1. NaAgF2 [R-3m, No. 166]: mTASK (remark: doubtful) harmonic average of the effective mass of holes over crystal directions 1.454 m_e
2. KNa3Pt2H4 [P-4m2]: PBEsol (remark: doubtful) harmonic average of the effective mass of holes over crystal directions 6.044 m_e